Computed values

At the G0W0@ωB97X-D3(BJ)//ωB97X-D3(BJ) level, gaseous Rh(C5Me5)(cod) (name: (1,5-cyclooctadiene)(pentamethylcyclopentadienyl)rhodium) (remark: not checked against measurements) shows an ionization energy of occupied level 25, counted from the highest, degenerate levels grouped of 17.6 eV, an ionization energy of occupied level 26, counted from the highest, degenerate levels grouped of 19.0 eV, an ionization energy of occupied level 27, counted from the highest, degenerate levels grouped of 19.9 eV, an ionization energy of occupied level 28, counted from the highest, degenerate levels grouped of 20.9 eV, an ionization energy of occupied level 29, counted from the highest, degenerate levels grouped of 21.5 eV and an ionization energy of occupied level 30, counted from the highest, degenerate levels grouped of 22.7 eV. According to G0W0@ωB97X-D3(BJ)//ωB97X-D3(BJ), gaseous Ir(thd)(CO)2 (name: dicarbonyl(2,2,6,6-tetramethyl-3,5-heptanedionato)iridium) (remark: not checked against measurements) has an ionization energy of occupied level 25, counted from the highest, degenerate levels grouped of 16.9 eV, an ionization energy of occupied level 26, counted from the highest, degenerate levels grouped of 17.1 eV, an ionization energy of occupied level 27, counted from the highest, degenerate levels grouped of 17.7 eV, an ionization energy of occupied level 28, counted from the highest, degenerate levels grouped of 17.9 eV, an ionization energy of occupied level 29, counted from the highest, degenerate levels grouped of 18.7 eV and an ionization energy of occupied level 30, counted from the highest, degenerate levels grouped of 19.2 eV. According to G0W0@ωB97X-D3(BJ)//ωB97X-D3(BJ), gaseous TaCl4(acac) (name: (acetylacetonato)tetrachlorotantalum) (remark: not checked against measurements) has an ionization energy of occupied level 25, counted from the highest, degenerate levels grouped of 23.7 eV, an ionization energy of occupied level 26, counted from the highest, degenerate levels grouped of 24.1 eV, an ionization energy of occupied level 27, counted from the highest, degenerate levels grouped of 24.7 eV, an ionization energy of occupied level 28, counted from the highest, degenerate levels grouped of 24.9 eV, an ionization energy of occupied level 29, counted from the highest, degenerate levels grouped of 25.7 eV and an ionization energy of occupied level 30, counted from the highest, degenerate levels grouped of 32.8 eV. According to G0W0@ωB97X-D3(BJ)//ωB97X-D3(BJ), gaseous CoCp(NCMe) (name: (acetonitrile)(cyclopentadienyl)cobalt) (remark: not checked against measurements; a ground state's spin is unsure) has an ionization energy of occupied level 25, counted from the highest, degenerate levels grouped of 17.2 eV, an ionization energy of occupied level 26, counted from the highest, degenerate levels grouped of 17.3 eV, an ionization energy of occupied level 27, counted from the highest, degenerate levels grouped of 17.7 eV, an ionization energy of occupied level 28, counted from the highest, degenerate levels grouped of 22.1 eV, an ionization energy of occupied level 29, counted from the highest, degenerate levels grouped of 24.6 eV and an ionization energy of occupied level 30, counted from the highest, degenerate levels grouped of 26.6 eV. At the G0W0@ωB97X-D3(BJ)//ωB97X-D3(BJ) level, gaseous Ir(iPr-amd)(CO)2 (name: dicarbonyl(N,N'-diisopropylacetamidinato)iridium) (remark: not checked against measurements) shows an ionization energy of occupied level 25, counted from the highest, degenerate levels grouped of 17.1 eV, an ionization energy of occupied level 26, counted from the highest, degenerate levels grouped of 17.7 eV, an ionization energy of occupied level 27, counted from the highest, degenerate levels grouped of 18.5 eV, an ionization energy of occupied level 28, counted from the highest, degenerate levels grouped of 18.9 eV, an ionization energy of occupied level 29, counted from the highest, degenerate levels grouped of 18.9 eV and an ionization energy of occupied level 30, counted from the highest, degenerate levels grouped of 20.4 eV. According to G0W0@ωB97X-D3(BJ)//ωB97X-D3(BJ), gaseous Mo(CO)5(py) (name: pentacarbonyl(pyridine)molybdenum) (remark: not checked against measurements) has an ionization energy of occupied level 25, counted from the highest, degenerate levels grouped of 26.1 eV, an ionization energy of occupied level 26, counted from the highest, degenerate levels grouped of 30.0 eV, an ionization energy of occupied level 27, counted from the highest, degenerate levels grouped of 33.2 eV and an ionization energy of occupied level 28, counted from the highest, degenerate levels grouped of 34.1 eV. According to G0W0@ωB97X-D3(BJ)//ωB97X-D3(BJ), gaseous Pd(NH2)(hfac) (name: amido(hexafluoroacetylacetonato)palladium) (remark: not checked against measurements) has an ionization energy of occupied level 25, counted from the highest, degenerate levels grouped of 23.9 eV, an ionization energy of occupied level 26, counted from the highest, degenerate levels grouped of 24.8 eV, an ionization energy of occupied level 27, counted from the highest, degenerate levels grouped of 25.8 eV, an ionization energy of occupied level 28, counted from the highest, degenerate levels grouped of 26.3 eV, an ionization energy of occupied level 29, counted from the highest, degenerate levels grouped of 33.0 eV and an ionization energy of occupied level 30, counted from the highest, degenerate levels grouped of 38.4 eV. According to G0W0@ωB97X-D3(BJ)//ωB97X-D3(BJ), gaseous Ir(acac)(chd) (name: (acetylacetonato)(1,3-cyclohexadiene)iridium) (remark: not checked against measurements) has an ionization energy of occupied level 25, counted from the highest, degenerate levels grouped of 19.9 eV, an ionization energy of occupied level 26, counted from the highest, degenerate levels grouped of 22.5 eV, an ionization energy of occupied level 27, counted from the highest, degenerate levels grouped of 23.2 eV, an ionization energy of occupied level 28, counted from the highest, degenerate levels grouped of 23.8 eV, an ionization energy of occupied level 29, counted from the highest, degenerate levels grouped of 24.6 eV and an ionization energy of occupied level 30, counted from the highest, degenerate levels grouped of 26.2 eV.